With r²SCAN on r²SCAN+rVV10 geometries, we obtain for the reaction Ge-Se + H2O → Ge-OH + H-Se of one molecule with one Ge-Se bond in GeSe2 (amorphous) (at the bond with the lowest transition state found) (remark: barely checked against measurements; a learned potential made the glass; probably about 0.2 eV too low, to judge by coupled cluster on molecules) a reaction barrier measured from the molecule's most stable state beside the bond of 0.67 eV.
Calculations on SiH2I2(ads) → SiH2I(ads) + I(ads) on Si-terminated tetragonal MoSi2(112), N(CH3)2-precovered at 4.0 nm⁻² (1.24 nm² cell) with optB88-vdW//rev-vdW-DF2 (remark: the same calculation in rev-vdW-DF2 missed its lab check on clean surfaces' barriers; the barrier may be too high, as the path starts above the reactants' lowest state; the surface itself rearranges; the layer rearranges into a higher form than its reference, and a lower one may exist; DFT didn't follow the whole path) yield an activation barrier relative to the adsorbed reactant of 1.42 eV, a transition-state energy relative to the separately adsorbed products of 2.19 eV, an energy of the activated complex relative to the reactant in the gas phase of 0.85 eV and a ΔETS relative to the clean surface (gas-phase reference for both) of 1.33 eV.
Calculations on a free-standing (0001) slab, 1.28 nm thick, of tungsten carbide [P-6m2] (9 atomic layers, both faces W-terminated, with 6.8 N atoms/nm² adsorbed in an ordered layer on the top face, 300 K, current along [11-20]) with PBEsol on rescaled r²SCAN geometries (remark: not checked against measurements) yield a Sharvin conductance per width GSh/W at a Fermi-level offset of -0.2 eV of 8.37 G₀/nm, a Sharvin conductance per width GSh/W at a Fermi-level offset of -0.1 eV of 8.22 G₀/nm, a Sharvin conductance per width GSh/W at a Fermi-level offset of +0.1 eV of 7.18 G₀/nm and a Sharvin conductance per width GSh/W at a Fermi-level offset of +0.2 eV of 6.39 G₀/nm.
With r²SCAN+rVV10, we obtain for one NH3 molecule in Si44O66 model of amorphous SiOₓ with x = 1.5 (at one cell's bottleneck, in a ring of 7 Si and 5 O atoms, centred 1.57 Å from the nearest atom of the undisturbed glass, closest contact H to O 1.80 Å) (remark: the glass is a bond-switching model; for the intact gas, which may also react with the glass; a lower path may be missing) a hop distance over the barrier of 4.1 Å, a Δr_max of the glass atoms (initial to final state of the jump) of 0.5 Å, an energy barrier for that single jump from its higher-energy side at coarser settings of 0.81 eV and an activation energy for that single hop out of the deeper well (coarser computational settings) of 0.90 eV.
With HSE06 ΔSCF on r²SCAN+rVV10 geometries, we obtain for a Cl atom (in Cl4Ta; bonded to Ta) of reacted TaCl5 (split into Cl4Ta (on Ga and O) and Cl (on Ga)) on clean β-Ga2O3(010) slab (coverage 0.73 per nm²) (remark: not checked against measurements; the surface is metastable, as it has a lower form; other products may be lower) a core-level Cl 2p3/2 binding-energy shift relative to Cl bonded to Ta in gaseous TaCl5, a mean over 5 such atoms of -1.52 eV.
Calculations on In on the Si site near the a-SiO2/a-InGaZnO4 heterointerface (interface model 2) (3.0 Å into the amorphous SiO2 from interface 1, at a site bonded to 4 O) with HSE06 (remark: one site in one model) yield a total spin magnetization in charge state +1 of 0.00 μ_B, a distance from the In atom to its nearest bonded neighbor, O, in the +1 charge state of 1.956 Å and an IAO charge of the In atom, charge state +1 of 1.41 e.
With RPBE on rescaled r²SCAN geometries, we obtain for an excess argon atom in a-Ta2N (mean over cells, without zero-point energy) (remark: not checked against measurements; the glass itself settled at a site, which makes this unsure; the chain of hops may not join up in DFT; a most stable site has a host atom moved to another place, and a lower one may have been missed; leaves out a cell with no converged saddle; for H in metallic glasses such barriers are mostly above the measured ones; a learned potential made the glass) a diffusion activation energy of 5.04 eV.
Calculations on Ag on the Zr site (Ag_Zr) in baddeleyite (zirconium dioxide) (charge 0, spin 1/2, about C1 symmetry, nucleus: Ag with 4 O at 1.94 to 2.01 Å, part of the defect, 3.02 Å from the atom with the most spin) with DD-PBE0 on HSE06 geometries (remark: a lower, rearranged state exists) yield a net spin within the atom's Voronoi cell of 0.004 electrons.
With HSE06-D3(BJ)//r²SCAN+rVV10, we obtain for the reaction F* + H* → HF(g) (recombinative desorption) at two top atoms that face each other across a trough (Ge-F and Ge-H) on Si(110) with H termination away from the reaction site (1.25 nm² cell) (remark: r2SCAN+rVV10 missed its lab check on barriers) an activation energy of 1.86 eV, a reverse activation energy from the adsorbed products of 0.05 eV and an energetic span of the reaction path, desorption included (largest rise from any state to a later one) of 1.99 eV.
Calculations on the complex formed by Mg on the Ga site and an interstitial H atom (Mg_Ga–H_i) in zinc blende gallium arsenide [F-43m] (charge -1, spin 1/2, about Cs symmetry, nucleus: Ga with 4 As at 2.44 to 2.46 Å, 7.95 Å from the atom with the most spin) with HSE06 (remark: this charge is never the stable one; not fully relaxed; the isotropic part lacks core polarization) yield a ⁶⁹Ga isotropic hyperfine coupling of 174 MHz and a b(⁶⁹Ga) (axial hf term, A∥ = a + 2b) of 5.65 MHz.
Calculations on wurtzite CdSe (P6₃mc) in which I replaces 6.25% of the Se atoms, a dopant density of 1.1×10²¹ cm⁻³ (periodic array of neutral dopants, at the undoped r2SCAN+rVV10 lattice, no spin-orbit coupling) with HSE06 on r²SCAN geometries (remark: not checked against measurements) yield a number of free electrons per dopant atom of 1 and a calculated band gap Eg of the undoped host of 1.565 eV.
With r²SCAN with semicore states, we obtain for an O atom (bonded to 2 In and 1 Ga at 1.87 to 2.15 Å) in amorphous oxide of In and Ga in the atomic ratio 1:2 (defect-free, quenched sample 8) (remark: such values missed their lab check; a learned potential made the glass) a ¹⁷O QCC (C_Q) of 5.01 MHz.